Computed values

Calculations on a hydrogen–vacancy defect pair (H_i–V_As) in gallium arsenide GaAs (charge +1, spin 1/2, about Cs symmetry, nucleus: As with 4 Ga at 2.44 to 2.48 Å, 2.48 Å from the atom with the most spin, mean of 2 alike) with r2SCAN on HSE06 geometries (remark: this charge is never the stable one; the isotropic part lacks core polarization; in a test radical the isotropic part was over 25% off the all-electron value) yield an isotropic part of the ⁷⁵As hyperfine interaction of 71.2 MHz and an axial hyperfine interaction parameter b for ⁷⁵As (where A∥ = a + 2b) of 11.6 MHz.